First-principles data

At the LAK level, ZrSi2C3 (Pmm2) (remark: doubtful: it includes the strain energy of another functional's geometry) shows a formation energy of -0.07 eV/atom.
At the vdW-DF level, B₂CIr₂La (I4/mmm) (remark: doubtful: it includes the strain energy of another functional's geometry) shows a formation energy of -0.62 eV/atom.
At the MS1 level, Al₃CuNi₂ (Cmmm) shows a formation energy of -0.58 eV/atom.
At the mBEEF level, ordered Zr₃In₀.₅Al₀.₅ (Pm3̄) shows a formation energy of -0.29 eV/atom.
At the SCAN+rVV10 level, ordered Ga₀.₇₅Al₀.₂₅Sb₀.₂₅As₀.₇₅ (Amm2) (remark: doubtful: it includes the strain energy of another functional's geometry) shows a formation energy of -0.33 eV/atom.
According to HSE06, ordered In₀.₂₅Ga₀.₇₅P₀.₅As₀.₅ (P4̄m2) (remark: doubtful: it includes the strain energy of another functional's geometry) has a formation energy of -0.43 eV/atom.
At the r2SCAN level, Hf₂InN (R3m) shows a formation energy of -1.12 eV/atom.
At the TM level, Mn2Ga2Ge (P-3m1) (remark: doubtful: the cell isn't fully relaxed) shows a formation energy of -0.18 eV/atom.
According to SevenNet-l3i5 (machine-learned potential), AuHfNbTa (F4̄3m) has a formation energy of -0.04 eV/atom.
According to SevenNet-0 (machine-learned potential), CsLuO₈S₂ (P3̄m1) has a formation energy of -2.17 eV/atom.
At the PET-OMat-S (machine-learned potential) level, La2Zn2Sn (Immm) shows a formation energy of -0.50 eV/atom.
According to r2SCAN, ordered FrRbAg₂Te₁.₅Se₀.₅ (Cm) has a formation energy of -0.76 eV/atom.
At the PBEsol level, AsBPSb (Pmm2) shows a formation energy of 0.11 eV/atom.
At the TM level, cubic Laves phase Ni₂Zr shows a formation energy of -0.41 eV/atom.
According to PBEsol, F₆PbRe (R3̄) has a formation energy of -2.14 eV/atom.
At the PET-MAD-S 1.6 (machine-learned potential) level, CaK₂MgP₂ (P4̄m2) shows a formation energy of -0.88 eV/atom.
At the HSE06 level, PbS₄Sr₃ (P4/mmm) shows a formation energy of -1.90 eV/atom.
According to optB88-vdW, AgCu₂Mg₃ (P4/mmm) has a formation energy of -0.18 eV/atom.
At the r2SCAN level, Mg3Ni4Pd2Sb3 (Imm2) shows a formation energy of -0.31 eV/atom.
At the MACE-MPA-0 (machine-learned potential) level, V2Nb2MoWP6 (R3) shows a formation energy of -0.77 eV/atom.
At the PBEsol+D3(BJ) level, Ag₄As₂Sr (R3̄m) (remark: doubtful: it includes the strain energy of another functional's geometry) shows a formation energy of -0.29 eV/atom.
At the RPA@r2SCAN level, IrRhTi₂ (Fm3̄m) shows a formation energy of -0.77 eV/atom.
At the MS2 level, MoPt₂Ta (Pmmm) (remark: doubtful: it includes the strain energy of another functional's geometry) shows a formation energy of -0.50 eV/atom.
According to LDA, HgNa₂SSe₃Sn (Cm) (remark: doubtful: it includes the strain energy of another functional's geometry) has a formation energy of -0.60 eV/atom.
At the LDA level, ordered In₀.₈Al₀.₂As (I4̄m2) (remark: doubtful: it includes the strain energy of another functional's geometry) shows a formation energy of -0.24 eV/atom.
At the r2SCAN level, Al₄IrNi₂Ru (Pmm2) shows a formation energy of -0.80 eV/atom.
At the optB86b-vdW level, AlCuZn₂ (Pmmn) shows a formation energy of -0.05 eV/atom.
At the r2SCAN+rVV10 level, AlCo₂Ta (P4/mmm) shows a formation energy of -0.30 eV/atom.
According to PET-OMat-S+D3(BJ) (machine-learned potential), Li₃SSbSe₃ (Cm) has a formation energy of -0.81 eV/atom.
At the rSCAN level, alpha-quartz SiO2 (P3221) (remark: doubtful: it includes the strain energy of another functional's geometry) shows a formation energy of -3.07 eV/atom. Experimentally, SiO2 (P3221) has a formation enthalpy of -911 kJ/mol (α-quartz, 298 K).
At the HSE06 level, Hf₂NNb (Cmmm) shows a formation energy of -0.81 eV/atom.
At the r2SCAN level, CuGa₂NaO₄ (P6̄m2) shows a formation energy of -1.61 eV/atom.